amorphous phase of InGaZnO4 (270 K/ps quench), Zn atom (bonded to 5 O; to 4 O without the defect; 2.57 Å from the defect) at interstitial H (charge +1; as a hydroxyl; nearest metals Ga at 2.3 Å, Zn at 2.5 Å, Zn at 2.6 Å, Ga at 2.6 Å and Zn at 2.8 Å)
functional: r²SCAN
remark: such values missed their lab check; a learned potential made the glass; includes a lasting rearrangement of the glass
⁶⁷Zn quadrupole coupling C_Q (eQV_zz/h): -30.6 MHz
quadrupole asymmetry parameter η: 0.24

amorphous In-Zn oxide (In:Zn = 1:3), Zn atom (bonded to 4 O; 3.99 Å from the defect) at an O vacancy holding two H (charge 0; as two H on metals; the missing O was bonded to 3 In and 1 Zn; nearest metals In at 2.1 Å, Zn at 2.1 Å, In at 2.2 Å, In at 2.6 Å and Zn at 2.9 Å)
functional: LAK on r2SCAN geometries
remark: such values missed their lab check; a learned potential made the glass
⁶⁷Zn quadrupole coupling C_Q (eQV_zz/h): -11.4 MHz